Computed values

- Ca4PdPt in C2/c: DFT (r2SCAN) imaginary part of the dielectric constant due to interband transitions at 3 eV 4.5, imaginary part of the dielectric constant due to interband transitions at 5 eV 3.9
- YNi₄B₂ in #136: DFT (r2SCAN) shear modulus 99.3 GPa, E 256 GPa, Poisson ratio 0.29, calculated density 7.49 g/cm3, K 202 GPa, universal anisotropic index 0.49
- Ce₂WC₂ in #136: DFT (r2SCAN) cerium 5d density of states at the Fermi energy per eV per cerium atom 0.39, cerium 4f density of states at the Fermi energy per eV per cerium atom 1.68, tungsten 5d density of states at the Fermi energy per eV per tungsten atom 0.45, carbon 2p density of states at the Fermi energy per eV per carbon atom 0.075
- Rh₅Pt₃ in #65: DFT (r2SCAN) D(EF) with spin-orbit interaction 1.51 per eV per atom, atomization energy per atom with SOC 5.24 eV atom⁻¹